Computed values

* ZrVSnSe$_6$ [No. 8], 2D form, 2-layer stack: rVV10 electron work function 5.7 eV
* MgZrZn$_2$ [No. 225], (1 1 0)-oriented surface, 16.1 Å thick film: r2SCAN electron work function 4.3 eV
* VNi$_2$Ge, thin film exposing the (010) face, ca. 8 Å thick, in the ordered crystal's own setting: r2SCAN electron work function 4.6 eV
* CrIr$_2$, thin film exposing the (001) face, ~8 Å thick ({0001} of the parent hexagonal lattice), outermost Ir replaced by Au: PBEsol (remark: doubtful) electron work function 5.3 eV
* YCuBC [P4/nmm], (100) surface, 3.5 Å film: PBEsol electron work function 3.6 eV
* IrPtGe$_4$, thin film exposing the (110) face, approx. thickness 8 Å, Pd instead of the outermost Ir: r2SCAN electron work function 4.8 eV
* WRh$_3$ [No. 221], (3 1 1)-oriented surface, 10.4 Å thick film: vdW-DF3-opt2 electron work function 4.8 eV
* HfMn$_4$As$_2$ [No. 136], (1 0 0)-oriented surface, 10.4 Å thick film: r2SCAN (remark: doubtful) electron work function 4.5 eV
* GeSb$_2$Te$_4$, neutral point defect V$_{\mathrm{Ge}}$ in a sheet, calculated in a cell of 28 atoms: r2SCAN (remark: doubtful) electron work function 5.4 eV
* TaAu$_5$ [No. 12], (1 0 0)-oriented surface, 6.0 Å thick film: PBEsol electron work function 4.7 eV
* ordered Hf$_{0.5}$Zr$_{1.5}$Au [No. 99], (1 1 0)-oriented surface, 9.2 Å thick film: r2SCAN+rVV10+SOC electron work function 4.0 eV
* V2Pt3Zn [P4/mmm], (110) surface, 3.8 Å film: PBEsol electron work function 4.9 eV
* V2Ir3Al [P4/mmm], (110) surface, 5.9 Å film: rMS-RPBEl electron work function 4.8 eV
* Ir$_2$O$_2$F$_3$ [No. 15], (0 0 1)-oriented surface, 10.8 Å thick film: HSE06 electron work function 6.2 eV
* La$_2$IrPd [No. 123], (1 1 0)-oriented surface, 7.6 Å thick film: r2SCAN electron work function 2.9 eV
* Ti$_3$Ir [No. 71], (0 1 0)-oriented surface, 8.8 Å thick film: r2SCAN electron work function 4.4 eV
* Ir2In3 [P-3m1], (0001) surface, 16.5 Å film: HISS electron work function 4.4 eV
* Hf$_5$CN$_4$ [No. 12], (1 0 0)-oriented surface, 18.5 Å thick film: r2SCAN electron work function 3.9 eV
* Rh$_6$Zn$_5$B [No. 71], (0 0 1)-oriented surface, 12.2 Å thick film: HSE06 electron work function 4.6 eV
* Au$_3$Ge$_2$ [No. 2], (1 1 0)-oriented surface, 8.9 Å thick film: r2SCAN electron work function 4.8 eV
* Nb$_3$Ru, thin film exposing the (010) face, approximately 9 Å thick, {110} in cubic notation, with tantalum replacing the outermost niobium: r2SCAN electron work function 4.6 eV
* ordered Hf$_2$Sn$_{0.5}$Ge$_{0.5}$ [No. 124], (1 0 1)-oriented surface, 8.4 Å thick film: HSE06 electron work function 3.6 eV
* Sr$_4$Sb$_2$N [No. 139], (1 0 0)-oriented surface, 12.6 Å thick film: r2SCAN electron work function 3.5 eV
* CuIn, thin film exposing the (10$\bar{1}$0) face, slab thickness of about 11 Å: PBEsol electron work function 4.4 eV
* Al$_5$Si [No. 189], (10$\bar{1}$0)-oriented surface, 4.2 Å thick film: HSE06 electron work function 4.1 eV
* MnGe [No. 191], (10$\bar{1}$0)-oriented surface, 11.6 Å thick film: HSE06 electron work function 4.4 eV
* ordered HfSb$_{0.25}$As$_{0.25}$P$_{0.5}$ [No. 187], (11$\bar{2}$0)-oriented surface, 5.6 Å thick film: PBEsol electron work function 4.1 eV
* Nb$_2$VMo [No. 216], (1 1 0)-oriented surface, 4.5 Å thick film: HSEsol electron work function 4.5 eV
* Ag$_3$Zn$_3$Al$_2$ [No. 12], (0 1 0)-oriented surface, 9.1 Å thick film: HSE06 electron work function 4.4 eV
* MgGa$_3$ [No. 221], (1 1 1)-oriented surface, 11.9 Å thick film: r2SCAN+SOC (remark: doubtful) electron work function 3.9 eV
* TaNi2P2, (11-20) film, about 15 Å thick (on the ordered crystal's own axes), with Pt for the outermost Ni: r2SCAN electron work function 5.0 eV
* Mg$_3$IrAu$_2$ [No. 123], (1 1 0)-oriented surface, 13.4 Å thick film: r2SCAN+SOC electron work function 4.2 eV